An O atom (bonded to 1 In, 2 Ga and 1 Zn at 1.87 to 2.19 Å) in InGaZnO4 with an amorphous structure (defect-free quenched configuration #6) was studied in HSE06 on r²SCAN geometries (remark: such values missed their lab check; a learned potential made the glass; the sign means little, as η is near 1), where its nuclear quadrupole coupling constant C_Q of ¹⁷O equals 2.28 MHz.